Simulation summary

With rev-vdW-DF2, we obtain for the band of the O-H stretch of weakly hydrogen-bonded OH bonded to Si (2 modes per cell) at the reacting site before the step O-H* + O-HfBr3* → (O)2HfBr2* + HBr (earlier: HfBr4 binds at O-H and loses Br as HBr) on amorphous SiO2 with 4.1 OH per nm² (1.5 nm² cell) (remark: one small patch, and a learned potential made the glass) a mean bond length ⟨r⟩ of the stretching bonds of 0.978 Å.